The O atom (of those within 4 Å) whose 1s level changes most at an O vacancy holding one H (charge -1; with two electrons trapped on metals) in amorphous In-Ga-Zn oxide (In:Ga:Zn = 3:1:2) was studied in HSE06 on r2SCAN geometries (remark: such values missed their lab check; a learned potential made the glass; most sites may ionize in a larger cell; some sites aren't minima in HSE06; some sites include a lasting rearrangement of the glass; most sites are probably less stable than at charge +1), where its average magnitude of C_Q = e²qQ/h for ¹⁷O across 22 sites equals 3.69 MHz, its minimum absolute nuclear quadrupole coupling constant C_Q of oxygen-17 among 22 sites equals 1.42 MHz, its largest absolute ¹⁷O NQCC (C_Q) of 22 oxygen sites equals 5.74 MHz, its ¹⁷O NQCC (C_Q) magnitude scatter (1σ, N = 22 sites) equals 1.35 MHz, its unsigned ¹⁷O QCC (C_Q), avg. of the 4 O(2 In, 1 Ga) sites equals 4.62 MHz and its size of the quadrupole coupling C_Q of ¹⁷O, mean over the 3 sites where it's bonded to 2 In, 1 Ga and 1 Zn equals 2.07 MHz.
The O atom (of those within 4 Å) whose 1s level changes most at interstitial H (charge -1) in amorphous multicomponent oxide with In, Ga and Zn cations in a mole ratio of 1:3:2 was studied in HSE06 on r2SCAN geometries (remark: such values missed their lab check; a learned potential made the glass; some sites aren't minima in HSE06; some sites include a lasting rearrangement of the glass; most sites probably have a lower form), where its average magnitude of C_Q = e²qQ/h for ¹⁷O across 31 sites equals 4.03 MHz, its minimum absolute nuclear quadrupole coupling constant C_Q of oxygen-17 among 31 sites equals 1.58 MHz, its largest absolute ¹⁷O NQCC (C_Q) of 31 oxygen sites equals 6.58 MHz, its ¹⁷O NQCC (C_Q) magnitude scatter (1σ, N = 31 sites) equals 1.41 MHz, its unsigned ¹⁷O QCC (C_Q), avg. of the 8 O(2 Ga, 1 Zn) sites equals 5.45 MHz and its unsigned ¹⁷O QCC (C_Q), avg. of the 3 O(2 Ga, 2 Zn) sites equals 2.91 MHz.
Within HSE06 on r2SCAN geometries, the O atom (of those within 4 Å) whose 1s level changes most at an O vacancy holding one H (charge +1) in amorphous multicomponent oxide with In, Ga and Zn cations in a mole ratio of 1:2:1 (remark: such values missed their lab check; a learned potential made the glass; some sites include a lasting rearrangement of the glass) is found to have a size of the quadrupole coupling C_Q of ¹⁷O, mean over the 3 sites where it's bonded to 1 In, 1 Ga and 1 Zn of 6.02 MHz.
The O atom (of those within 4 Å) whose 1s level changes most at an O vacancy (charge +2) in amorphous In-Zn mixed oxide with a molar In-to-Zn ratio of 5:1 was studied in LAK on r2SCAN geometries (remark: such values missed their lab check; a learned potential made the glass; some sites aren't minima in HSE06; some sites include a lasting rearrangement of the glass), where its average magnitude of C_Q = e²qQ/h for ¹⁷O across 34 sites equals 3.01 MHz, its minimum absolute nuclear quadrupole coupling constant C_Q of oxygen-17 among 34 sites equals 1.34 MHz, its largest absolute ¹⁷O NQCC (C_Q) of 34 oxygen sites equals 6.12 MHz, its ¹⁷O NQCC (C_Q) magnitude scatter (1σ, N = 34 sites) equals 1.23 MHz, its unsigned ¹⁷O QCC (C_Q), avg. of the 4 O(2 In, 1 Zn) sites equals 3.27 MHz and its average absolute quadrupolar coupling constant C_Q of O-17, 7 sites bonded to 3 In equals 4.50 MHz.